Calculations on the (101) surface plane of MgLa₂Co₂ in P4/mbm, #127 (8.7-Å-thick slab) with HSEsol+SOC yield a density of states within about 0.2 eV of the Fermi level of 0.530 states/eV per atom.

Calculations on the (10-10) surface of Mg3La3IrPd2 in P-62m (19.4 Å film) with v2-sregTM yield a density of states within about 0.2 eV of the Fermi level of 0.743 states/eV per atom.